Calculated properties

DFT-r2SCAN gives CdP4 (P21/c) a mass density of 3.79 g/cm^3 and an E_coh per atom of 3.06 eV atom⁻¹. In the lab, it shows a density of 3.9 g/cm³ (monoclinic).

HSE06 with spin-orbit coupling predicts that HgCd4Te5 (R3m) has a HSE06 band gap including spin–orbit coupling of 0.72 eV and a signed inversion gap at the HSE06 level (positive if normal, negative if inverted) of 0.72 eV.

r²SCAN+rVV10 gives Mg3Hg2Se5 (Cmc21) a mass density of 5.32 g/cm^3, an E_compound − E_competing phases of 31 meV atom⁻¹ and an E_coh per atom of 2.99 eV atom⁻¹.

BEEF-vdW, on RPBE's structures predicts that a HfTi2C2(10-1) slab (C2/c) (slab: large) has an adsorption energy ΔE_Cl calculated with the BEEF-vdW functional of -2.77 eV.